First-principles data

[DFT (PBEsol)] TaCoNiCu (Pmmm), on the lattice of TaRuNiCu: density of states within about 0.2 eV of the Fermi level = 1.376 states/eV per atom, mean Fermi velocity = 1.764 10⁵ m/s, largest spin moment on one atom = 0.000 μB
[DFT (PBEsol)] cubic MgYScIn (F-43m, cubic): density of states within about 0.2 eV of the Fermi level = 0.780 states/eV per atom, mean Fermi velocity = 2.572 10⁵ m/s, shear modulus (Hill average) = 31.79 GPa, Young's modulus (Hill average) = 81.24 GPa, elastic constant C11 = 75.65 GPa, elastic constant C12 = 53.48 GPa
[DFT (PBEsol)] ScZrSnN (P-3m1): density of states within about 0.2 eV of the Fermi level = 0.328 states/eV per atom, shear modulus (Hill average) = 82.55 GPa, Young's modulus (Hill average) = 205.7 GPa, elastic constant C11 = 240.9 GPa, elastic constant C12 = 83.96 GPa, elastic constant C13 = 78.44 GPa
[hybrid DFT (HSE06)] orthorhombic RhGeO4 (Cmmm, orthorhombic), uniaxially strained by +2% along [010]: density of states within about 0.2 eV of the Fermi level = 0.322 states/eV per atom, energy relative to the unstrained cell = 6.499 meV/atom, uniaxial stress, positive in tension = 10.47 GPa
[DFT (r2SCAN)] orthorhombic Y2MnCo2 (Immm, orthorhombic): density of states within about 0.2 eV of the Fermi level = 0.781 states/eV per atom, spin polarisation near the Fermi level = -14.97 %, largest spin moment on one atom = 3.704 μB
[PBEsol+SOC] hexagonal TiAg2 (P6/mmm, hexagonal): density of states within about 0.2 eV of the Fermi level = 0.866 states/eV per atom
[vdW-DF-cx] VNi5 (P-62m): density of states within about 0.2 eV of the Fermi level = 1.070 states/eV per atom
[r2SCAN-L] B2 RhAl, (110) in-plane biaxial strain of -3%: density of states within about 0.2 eV of the Fermi level = 0.313 states/eV per atom, mean Fermi velocity = 5.119 10⁵ m/s, energy relative to the unstrained cell = 32.27 meV/atom, mean in-plane stress, positive in tension = -13.68 GPa
[DFT (PBEsol)] trigonal Cu2CrO2 (P-3m1, trigonal) (remark: not the ground state): density of states within about 0.2 eV of the Fermi level = 0.485 states/eV per atom, spin polarisation near the Fermi level = 82.10 %, largest spin moment on one atom = 2.285 μB
[DFT (PBEsol)] hexagonal CoAl (P6/mmm, hexagonal): density of states within about 0.2 eV of the Fermi level = 1.173 states/eV per atom, spin polarisation near the Fermi level = -62.21 %, largest spin moment on one atom = 0.593 μB
[DFT-LDA] blue gold (AuIn2), uniaxially strained by +1.6% along [111]: density of states within about 0.2 eV of the Fermi level = 0.343 states/eV per atom, mean Fermi velocity = 11.49 10⁵ m/s
[DFT-LDA] NbIrCo2 (P4/mmm), +1.6% biaxial strain in the (110) plane, other dimensions held: density of states within about 0.2 eV of the Fermi level = 0.881 states/eV per atom, mean Fermi velocity = 3.101 10⁵ m/s, energy relative to the unstrained cell = 13.48 meV/atom, mean in-plane stress, positive in tension = 10.50 GPa
[DFT-LDA] tetragonal Hf3Pt2Au (P4/mmm, tetragonal): density of states within about 0.2 eV of the Fermi level = 0.850 states/eV per atom
[hybrid DFT (HSE06)] tetragonal Sc2ZrAg3 (P4/mmm, tetragonal), fixed Sc2ZrPd3 cell: density of states within about 0.2 eV of the Fermi level = 0.682 states/eV per atom
[HSE12] rhombohedral SnTe2 (R-3m, rhombohedral): density of states within about 0.2 eV of the Fermi level = 0.354 states/eV per atom, mean Fermi velocity = 5.560 10⁵ m/s
[HSEsol] MgRuPtAl (F-43m): density of states within about 0.2 eV of the Fermi level = 0.237 states/eV per atom, mean Fermi velocity = 10.28 10⁵ m/s
[rSCAN] tetragonal SrAgSn3 (I4mm, tetragonal): density of states within about 0.2 eV of the Fermi level = 0.267 states/eV per atom
[hybrid DFT (HSE06)] tetragonal MgSm2Y (P4mm, tetragonal): density of states within about 0.2 eV of the Fermi level = 0.681 states/eV per atom, spin polarisation near the Fermi level = 9.40 %, largest spin moment on one atom = 6.348 μB
[r2SCAN+D4] AuF2 (Cmce): density of states within about 0.2 eV of the Fermi level = 0.455 states/eV per atom
[DFT-LDA] CaIn2Sn2 (P-3m1), on the lattice of CaIn2Ge2: density of states within about 0.2 eV of the Fermi level = 0.182 states/eV per atom
[vdW-DF3-opt1] tetragonal W2RuIr (I4/mmm, tetragonal): density of states within about 0.2 eV of the Fermi level = 0.769 states/eV per atom, mean Fermi velocity = 5.997 10⁵ m/s
[DFT-LDA] tetragonal Mo2WAl (P4/mmm, tetragonal), fixed Ti2WAl cell: density of states within about 0.2 eV of the Fermi level = 1.222 states/eV per atom, mean Fermi velocity = 2.742 10⁵ m/s
[DFT (r2SCAN)] Ti3WN2 (Imm2) (remark: doubtful: the average over energy may be far from the value at the Fermi level itself, and can even change the other way): density of states within about 0.2 eV of the Fermi level = 0.629 states/eV per atom
[DFT (PBEsol)] rhombohedral PdNiSn4 (R-3m, rhombohedral), fixed CoNiSn4 cell: density of states within about 0.2 eV of the Fermi level = 0.361 states/eV per atom